Computed values

ordered SnPb3Se2.5TeS0.5 in Pm
functional: GGA-PBEsol
E_mix (ref. Sn2Pb6Se5Te3 and Sn2Pb6Se5S3, both Pm): 13.97 meV per atom